DFT results

compound	space group	theory	result
Al1 Cu4 Ga3 Se8	P1	r²SCAN	B/G ratio 2.19; longitudinal sound velocity v_L 4.60 km/s; transverse acoustic velocity 2.45 km/s; Debye sound velocity v_D 2.74 km/s; θ_D 292 K; minimum lattice thermal conductivity 0.68 W/m·K
Na8Ga2O7	P21/c	r2SCAN shifted to the HSE06 gap	n(0) 1.64; optical permittivity ε_opt 2.69; refractive index at 589 nm 1.68; long-wavelength refractive-index anisotropy 0.014; optical anisotropy Δn (589 nm) 0.014; Abbe coefficient 25